DFT results

formula & symmetry & case & theory & work function [eV] \\
\hline
SnGe & P21/m & (20-1) surface & r2SCAN & 4.5 \\